Calculated properties

Task: estimate the vdW-DF-cx result for cubic LiAg3 [Pm-3m, #221].
Answer: B_0 84 GPa

Q: What does MACE-MPA-0 (machine-learned potential) give for cubic Laves phase ScCo2?
A: The B_0 is 143 GPa.

Q: What does DFT (r2SCAN) give for orthorhombic SrNi2Ga5 [Immm, #71]?
A: The B_0 is 80 GPa.

Q: What does SevenNet-0+D3(BJ) (machine-learned potential) give for triclinic C32H26N2O4 [P-1, #2] (remark: doubtful: it relaxed to a cell whose proportions differ from the given one's by over 8%)?
A: The B_0 is 18 GPa.

Q: What does DFT (r2SCAN) give for hexagonal VPtGa [P63/mmc, #194] (remark: not the ground state; doubtful)?
A: The B_0 is 202 GPa.

Task: estimate the DFT (LDA) result for KInI3 [R-3].
Answer: B_0 18 GPa

Task: estimate the DFT (PBEsol) result for orthorhombic Mg3VO4 [Cmmm, #65].
Answer: B_0 172 GPa

Q: What does PET-OMat-S+D3(BJ) (machine-learned potential) give for Al2TeS4 [C2/m] (on the lattice of In2TeS4)?
A: The B_0 is 7 GPa.

Task: estimate the DFT (PBEsol) result for orthorhombic LiGeNO [Pmmn, #59].
Answer: B_0 142 GPa

Task: estimate the DFT (r2SCAN) result for ζ-V4C3.
Answer: B_0 272 GPa

Task: estimate the PET-OMat-S (machine-learned potential) result for monoclinic Y2Ag2Cd3 [C2/m, #12].
Answer: B_0 64 GPa

Task: estimate the DFT (PBEsol) result for trigonal ZnHg5S2Te4 [P3m1, #156].
Answer: B_0 47 GPa

Task: estimate the PET-OMAD-S (machine-learned potential) result for hexagonal Ba5Ga5Cd [P-6m2, #187].
Answer: B_0 26 GPa

Task: estimate the PET-OMAD-S (machine-learned potential) result for MgCdCu3Ga [P63mc].
Answer: B_0 98 GPa

Task: estimate the SevenNet-l3i5 (machine-learned potential) result for hexagonal LuZnGe [P63/mmc, #194] (in the LaZnGe lattice).
Answer: B_0 41 GPa

Task: estimate the PET-OMat-S (machine-learned potential) result for Ni3Fe2Co [Amm2].
Answer: B_0 146 GPa

Task: estimate the PET-MAD-S 1.6 (machine-learned potential) result for Y2SnN [P63/mmc].
Answer: B_0 95 GPa

Task: estimate the DFT (PBEsol) result for tetragonal FePd3Ni4 [I4/mmm, #139].
Answer: B_0 212 GPa

Task: estimate the DFT (PBEsol) result for wurtzite CdS [P63mc, #186].
Answer: B_0 62 GPa
Experimentally, it has a bulk modulus of 62.7 GPa (greenockite, single crystal, 298 K, adiabatic).

Q: What does DFT (r2SCAN) give for monoclinic WCo2 [C2/m, #12] (remark: doubtful: the run may have ended in a false, metastable or unconverged electronic or spin state)?
A: The B_0 is 302 GPa.

Task: estimate the SevenNet-0 (machine-learned potential) result for orthorhombic K2CdGe [Cmcm, #63].
Answer: B_0 14 GPa

Task: estimate the DFT (r2SCAN) result for monoclinic TiNbPd4 [C2/m, #12] (in the TiVPd4 lattice).
Answer: B_0 242 GPa

Task: estimate the BLYP result for Ca2HgO3 [Immm].
Answer: B_0 96 GPa

Task: estimate the DFT (r2SCAN) result for tetragonal MgCu2SiS4 [I-42m, #121].
Answer: B_0 80 GPa

Q: What does MACE-MPA-0 (machine-learned potential) give for trigonal TiGe2O6 [P-31m, #162] (in the ZrGe2O6 lattice)?
A: The B_0 is 132 GPa.

Task: estimate the SevenNet-0 (machine-learned potential) result for rhombohedral Sc4Ag2PdAl [R-3m, #166].
Answer: B_0 80 GPa

Task: estimate the DFT (PBEsol) result for tetragonal PdNi2Sn [P4/mmm, #123].
Answer: B_0 185 GPa

Task: estimate the hybrid DFT (HSE06) result for tetragonal Ni3Sb [I4/mmm, #139].
Answer: B_0 187 GPa

Q: What does DFT (r2SCAN) give for rhombohedral Hg3S2Se [R3m, #160] (in the Cd3S2Se lattice)?
A: The B_0 is 62 GPa.

Q: What does MACE-MPA-0 (machine-learned potential) give for orthorhombic Ir3NiSi2 [Ibam, #72]?
A: The B_0 is 202 GPa.

Q: What does PET-OMat-S (machine-learned potential) give for tetragonal Co3Mn2Al2Ni [P-4m2, #115]?
A: The B_0 is 188 GPa.

Q: What does MACE-MPA-0 (machine-learned potential) give for cubic ZrRuCuAl [F-43m, #216]?
A: The B_0 is 162 GPa.